DFT results

B3LYP predicts that monoclinic WO3 [P21/c] (under uniaxial strain of -3% in the [100] direction) (remark: doubtful; without LO-TO splitting) has a highest optical phonon frequency at Γ of 1087 cm^-1.

DFT (PBEsol) gives PdSO4 [C2/c] (remark: without LO-TO splitting) a highest optical phonon frequency at Γ of 1084 cm^-1.

DFT (PBEsol) gives HfNb3C2P2 [P3m1] (remark: without LO-TO splitting) a highest optical phonon frequency at Γ of 622 cm^-1.

rVV10 predicts that Hf2SSe2Te [P3m1] (keeping the Ge2SSe2Te lattice) (remark: without LO-TO splitting) has a highest optical phonon frequency at Γ of 312 cm^-1.

DFT (PBEsol) gives the calcium niobium oxide Ca5NbO6 [C2/m] (remark: without LO-TO splitting) a highest optical phonon frequency at Γ of 434 cm^-1.

r2SCAN meta-GGA predicts that the indium gallium aluminum antimonide InGaAl2Sb4 [P-4m2] (at 3 gigapascals) (remark: without LO-TO splitting) has a highest optical phonon frequency at Γ of 346 cm^-1.

PET-MAD-S 1.6 (machine-learned potential) predicts that W3VSi2C6 [P3m1] (at 5 gigapascals) (remark: without LO-TO splitting) has a highest optical phonon frequency at Γ of 827 cm^-1.

MACE-MPA-0 (machine-learned potential) gives intermetallic Nb4Pt [C2/m] (remark: without LO-TO splitting) a highest optical phonon frequency at Γ of 214 cm^-1.

HSE06 hybrid DFT predicts that the magnesium copper antimonide Mg2Cu3Sb [R-3m] (remark: without LO-TO splitting) has a highest optical phonon frequency at Γ of 261 cm^-1.

GFN1-xTB (tight binding) predicts that Zr3SSe5 [P3m1] (at 2 GPa) (remark: doubtful: it relaxed to a cell whose proportions differ from the given one's by over 8%; without LO-TO splitting) has a highest optical phonon frequency at Γ of 262 cm^-1.

SevenNet-l3i5 (machine-learned potential) gives intermetallic V3Au2 [I4/mmm] (remark: doubtful: it relaxed to a cell whose proportions differ from the given one's by over 8%; without LO-TO splitting) a highest optical phonon frequency at Γ of 299 cm^-1.

r2SCAN meta-GGA predicts that L11 CuNi (remark: without LO-TO splitting) has a highest optical phonon frequency at Γ of 293 cm^-1.

MACE-MPA-0 (machine-learned potential) predicts that intermetallic TiRhAg2 [I4/mmm] (remark: without LO-TO splitting) has a highest optical phonon frequency at Γ of 213 cm^-1.

BEEF-vdW gives MgHgGe2As4 [I-4] (+2.4% uniaxial strain along [001]) (remark: without LO-TO splitting) a highest optical phonon frequency at Γ of 274 cm^-1.

Experiment gives HfO2 (monoclinic, P21/c) a highest zone-centre phonon of 774 cm⁻¹ (highest Raman-active mode, Raman spectroscopy). HISS gives OII-HfO2 (remark: without LO-TO splitting) a highest optical phonon frequency at Γ of 736 cm^-1.

HSE06 hybrid DFT predicts that intermetallic RuRhZnSn [F-43m] (remark: without LO-TO splitting) has a highest optical phonon frequency at Γ of 211 cm^-1.

HSE06 hybrid DFT predicts that B3AlN3As [Amm2] (at 1.5 gigapascals) (remark: without LO-TO splitting) has a highest optical phonon frequency at Γ of 1276 cm^-1.

PET-OMAD-S (machine-learned potential) gives Sc2RuNi [P4/mmm] (remark: without LO-TO splitting) a highest optical phonon frequency at Γ of 317 cm^-1.

DFT (PBEsol) predicts that the scandium zirconium titanium phosphide ScZrTi2P2 [I4mm] (remark: without LO-TO splitting) has a highest optical phonon frequency at Γ of 361 cm^-1.

r2SCAN meta-GGA gives Ge3Pb5 [R3m] (remark: without LO-TO splitting) a highest optical phonon frequency at Γ of 193 cm^-1.

r²SCAN+rVV10 gives CdPb2I6 [C2/m] (remark: without LO-TO splitting) a highest optical phonon frequency at Γ of 122 cm^-1.

r2SCAN meta-GGA predicts that the zirconium nitride Zr3N2 [R-3m] (remark: without LO-TO splitting) has a highest optical phonon frequency at Γ of 481 cm^-1.

DFT (PBEsol) predicts that intermetallic Ru2Ir [P-6m2] (remark: without LO-TO splitting) has a highest optical phonon frequency at Γ of 266 cm^-1.

DFT (PBEsol) predicts that LaBN2 [R-3m] ((10-10) plane strained biaxially by -0.75%) (remark: without LO-TO splitting) has a highest optical phonon frequency at Γ of 1693 cm^-1.

DFT (PBEsol) predicts that intermetallic RuNiCu [I4mm] (remark: without LO-TO splitting) has a highest optical phonon frequency at Γ of 266 cm^-1.

DFT (PBEsol) predicts that the gallium aluminum arsenide Ga2Al5As7 [R3m] (remark: without LO-TO splitting) has a highest optical phonon frequency at Γ of 383 cm^-1.

DFT (PBEsol) predicts that InAl3SbAs3 [Pm] (remark: without LO-TO splitting) has a highest optical phonon frequency at Γ of 349 cm^-1.

HSEsol gives TiTa2Si2C5 [P3m1] (remark: without LO-TO splitting) a highest optical phonon frequency at Γ of 826 cm^-1.

r²SCAN+D3(BJ) gives P3Cl [Cmc21] (remark: without LO-TO splitting) a highest optical phonon frequency at Γ of 486 cm^-1.

r2SCAN meta-GGA gives NaLi2Zr3Rh3Sn3 [Imm2] (at 9 GPa) (remark: without LO-TO splitting) a highest optical phonon frequency at Γ of 421 cm^-1.

DFT (PBEsol) gives intermetallic WCo2Ni [I4/mmm] (remark: without LO-TO splitting) a highest optical phonon frequency at Γ of 255 cm^-1.

HISS gives GaAlNP [P3m1] (remark: without LO-TO splitting) a highest optical phonon frequency at Γ of 775 cm^-1.